Computed values

rhombohedral YPd₄CuIn₂ (R3̄m, no. 166) by r2SCAN → product of resistivity and electron mean free path along the least favourable axis 19.8 ×10⁻¹⁶ Ω m²
orthorhombic RuSi (ruthenium monosilicide) (Immm, no. 71) by r2SCAN → product of resistivity and electron mean free path along the least favourable axis 48.7 ×10⁻¹⁶ Ω m²